DFT results

Q: What does DFT (LDA) give for a 2D form of ZrSeTe (P3m1) (1 layer thick)?
A: The mean density of states in a window of roughly ±0.2 eV centred on E$_{F}$ is 0.290 states/eV per atom.

Q: What does DFT (PBE) give for the (010) facet of Pd$_{2}$Pt$_{4}$Ge$_{3}$ (Amm2) (5.8 Å thick layer) (remark: doubtful: the k-mesh, or the interpolation on it, may be too coarse)?
A: The mean density of states in a window of roughly ±0.2 eV centred on E$_{F}$ is 0.411 states/eV per atom.

Task: estimate the r2SCAN+SOC result for a (010) slab of ordered TaAs$_{0.5}$P$_{0.5}$ (~8 Å thick ({100} of the parent tetragonal lattice), outermost As replaced by Sb).
Answer: mean density of states in a window of roughly ±0.2 eV centred on E$_{F}$ 0.527 states/eV per atom

Task: estimate the DFT (r2SCAN) result for the (010) facet of PdNiSi$_{2}$ (Pmn2$_{1}$) (21.5 Å thick layer).
Answer: mean density of states in a window of roughly ±0.2 eV centred on E$_{F}$ 0.331 states/eV per atom